According to transition-state theory on optB88-vdW//r²SCAN+rVV10 (no better than guessing on published processes), the initial uptake of methylsilane with no inhibitor on bare buckled-dimer Si(100)-p(2×2) vs a-Al2O3 (7.2 OH/nm²) (precursor at 10 Pa) (remark: r2SCAN+rVV10 missed its lab check on sticking probabilities; first steps on ideal surfaces, not a film's selectivity; one patch of a glass that a learned potential made; the limits are for a further step that takes 1 s or no time; the slab has a lower form; this approach missed its lab check on selectivity; uptake on Al2O3 may be too high; uptake on bare Si may be too low) has a lower limit of log10 of the uptake rate on bare Si over that on Al2O3 (600 °C) of 3.0 and a upper limit of log10 of the uptake rate on bare Si over that on Al2O3 (600 °C) of 4.2.